Simulation summary

## pyrite-type platinum pernitride, point defect Sc(Pt), 1-in-8 replacement
SCAN results
remark: doubtful: it includes the strain energy of another functional's geometry
substitution energy E_sub: -2.25 eV